DFT results

MACE-MPA-0 (machine-learned potential) run on Mn2FeNi [P4/mmm], -2.25% uniaxial strain along [110] finished: energy relative to the unstrained cell = 1.792 meV/atom, uniaxial stress, positive in tension = -1.886 GPa
PET-OMat-S+D3(BJ) (machine-learned potential) run on Sn₂LaKO₆ [P4/mmm], +0.5% (110) biaxial strain finished: energy relative to the unstrained cell = 0.613 meV/atom, mean in-plane stress, positive in tension = 1.429 GPa
SevenNet-l3i5 (machine-learned potential) run on cubic CsPbBr3 [Pm-3m], -1.6% uniaxial strain along [111] finished: energy relative to the unstrained cell = 0.381 meV/atom, uniaxial stress, positive in tension = -0.173 GPa
PBE run on chalcopyrite copper indium diselenide, +2% [001] uniaxial strain finished: energy relative to the unstrained cell = 1.031 meV/atom
SevenNet-l3i5+D3(BJ) (machine-learned potential) run on magnesium iodide (MgI₂) [R-3m], (0001)-plane biaxial strain: -2.4%, cell clamped out of plane finished: energy relative to the unstrained cell = 7.804 meV/atom, mean in-plane stress, positive in tension = -1.627 GPa
r2SCAN run on SnPbO₂, 2D sheet, uniaxial Δa/a_0 = +1.5% at fixed transverse dimensions, with a the shortest lattice vector finished: energy relative to the unstrained cell = 0.791 meV/atom, uniaxial stress, positive in tension = 0.565 N/m
Stillinger-Weber (force field) run on 4H-zinc sulphide [P6₃mc], (0001)-plane biaxial strain: +1.5%, cell clamped out of plane finished: energy relative to the unstrained cell = 4.252 meV/atom, mean in-plane stress, positive in tension = 2.233 GPa
PBEsol run on WGeSi [Cmcm], (010)-plane biaxial strain: +2%, cell clamped out of plane finished: energy relative to the unstrained cell = 17.66 meV/atom, mean in-plane stress, positive in tension = 9.577 GPa
MACE-MPA-0 (machine-learned potential) run on ordered NiGe₀.₁₂₅Si₀.₈₇₅ [Cm], (001)-plane biaxial strain: -1.5%, cell clamped out of plane finished: energy relative to the unstrained cell = 6.074 meV/atom, mean in-plane stress, positive in tension = -5.537 GPa
PBE+D3(BJ) run on GeSi₂O₆ [C2], +2% (001) biaxial strain finished: energy relative to the unstrained cell = 2.756 meV/atom, mean in-plane stress, positive in tension = 1.651 GPa
PBE run on rock-salt AgCl [Fm-3m], +0.8% uniaxial strain along [001] finished: energy relative to the unstrained cell = 0.074 meV/atom, uniaxial stress, positive in tension = 0.169 GPa
PBEsol run on K5AgSe3 [P-62m], -0.75% biaxial strain in the (0001) plane finished: energy relative to the unstrained cell = 0.737 meV/atom, mean in-plane stress, positive in tension = -0.414 GPa
PET-OMAD-S (machine-learned potential) run on ordered MgGe₀.₅Si₀.₅N₂ [P2₁], +0.5% (010) biaxial strain finished: energy relative to the unstrained cell = 0.668 meV/atom, mean in-plane stress, positive in tension = 1.807 GPa
PBE run on GeSi5C6 [P3m1], -3% biaxial strain in the (0001) plane finished: energy relative to the unstrained cell = 36.12 meV/atom, mean in-plane stress, positive in tension = -18.95 GPa
r2SCAN run on wurtzite gallium nitride, (0001)-plane biaxial strain: +1%, cell clamped out of plane finished: energy relative to the unstrained cell = 3.660 meV/atom, mean in-plane stress, positive in tension = 5.022 GPa
PBEsol run on tungsten (W) [Im-3m], (001)-plane biaxial strain: +2%, cell clamped out of plane (remark: doubtful) finished: energy relative to the unstrained cell = 27.59 meV/atom